Calculated properties

When NbO5Ta (space group No. 10) is calculated with GGA-PBEsol, the shortest Ta nearest-neighbour distance is 1.920 Å and the maximum distance from Ta to its first-shell neighbors is 2.071 Å.